Computed values

SevenNet-0 (machine-learned potential) predicts that PtZnAgSb [F-43m, no. 216] (remark: doubtful: the cell is unstable against strain in DFT) has a C11 of 77.20 GPa, a C12 of 114.2 GPa and a C44 of -2.40 GPa.
PET-OMat-S (machine-learned potential) gives Ag2PS4 [I-42m, no. 121] a C11 of 13.82 GPa, a C12 of 60.90 GPa, a C13 of 35.54 GPa, a C33 of 24.61 GPa and a C44 of 3.71 GPa.
PET-OMat-S (machine-learned potential) gives Ba4NiZn [P4/mmm] a C11 of 37.22 GPa, a C12 of 6.51 GPa, a C13 of 6.65 GPa, a C33 of 25.82 GPa and a C44 of -0.33 GPa.
DFT (PBEsol) gives AgZnBiO4 [I-4] (remark: doubtful: the cell is unstable against strain in DFT) a C11 of 90.85 GPa, a C12 of 74.97 GPa, a C13 of 37.11 GPa, a C33 of 23.36 GPa and a C44 of 10.08 GPa.
SevenNet-l3i5 (machine-learned potential) predicts that PdGeTe [F-43m, no. 216] has a C11 of 91.66 GPa, a C12 of 74.09 GPa and a C44 of -16.33 GPa.
PET-MAD-S 1.6 (machine-learned potential) gives BaWF6 [R-3m, no. 166] a C11 of 100.8 GPa, a C12 of 52.21 GPa, a C13 of 38.02 GPa, a C33 of 97.53 GPa and a C44 of 1.11 GPa.
PET-OMat-S (machine-learned potential) gives IrCu2Al [F-43m, no. 216] a C11 of 171.3 GPa, a C12 of 182.3 GPa and a C44 of 103.5 GPa.
DFT (PBEsol) predicts that Cs3AgMoWO8 [P3m1, no. 156] (remark: doubtful: the cell is unstable against strain in DFT) has a C11 of 34.54 GPa, a C12 of 33.91 GPa, a C13 of 13.51 GPa, a C33 of 73.44 GPa and a C44 of 0.08 GPa.
DFT (PBEsol) gives WTiSi2C4 [P3m1, no. 156] (remark: doubtful: the cell is unstable against strain in DFT) a C11 of 373.9 GPa, a C12 of 130.8 GPa, a C13 of 125.5 GPa, a C33 of 407.6 GPa and a C44 of -17.12 GPa.
DFT (PBEsol) predicts that In2B2P3As [R3m, no. 160] (remark: doubtful: the cell is unstable against strain in DFT) has a C11 of 97.85 GPa, a C12 of 39.88 GPa, a C13 of 75.08 GPa, a C33 of 175.8 GPa and a C44 of -5.52 GPa.
MACE-MPA-0 (machine-learned potential) gives CaAl2S4 [P-42m] a C11 of 57.70 GPa, a C12 of 50.48 GPa, a C13 of 32.21 GPa, a C33 of 74.98 GPa and a C44 of -0.96 GPa.
SevenNet-0 (machine-learned potential) predicts that Sr3Ga2S6 [I4/mmm, no. 139] has a C11 of 58.72 GPa, a C12 of 62.37 GPa, a C13 of 30.96 GPa, a C33 of 95.35 GPa and a C44 of 17.53 GPa.
DFT (PBEsol) predicts that CuSbSiTe4 [I-4] (remark: doubtful: the cell is unstable against strain in DFT) has a C11 of 43.60 GPa, a C12 of 18.28 GPa, a C13 of 18.74 GPa, a C33 of 15.00 GPa and a C44 of 5.77 GPa.
PET-OMat-S (machine-learned potential) predicts that Ir4Ga3Si [P4/mmm, no. 123] has a C11 of 396.8 GPa, a C12 of 87.07 GPa, a C13 of 165.4 GPa, a C33 of 276.2 GPa and a C44 of -62.38 GPa.
PET-OMat-S+D3(BJ) (machine-learned potential) gives BaCu2Te2 [I4/mmm, no. 139] (remark: doubtful: the cell is unstable against strain in DFT) a C11 of 93.08 GPa, a C12 of 29.34 GPa, a C13 of 35.29 GPa, a C33 of 77.74 GPa and a C44 of -125.7 GPa.
PET-OMat-S (machine-learned potential) predicts that NiRh2Al3 [P-3m1, no. 164] (remark: doubtful: the cell is unstable against strain in DFT) has a C11 of 282.5 GPa, a C12 of 141.0 GPa, a C13 of 106.8 GPa, a C33 of 320.2 GPa and a C44 of 32.00 GPa.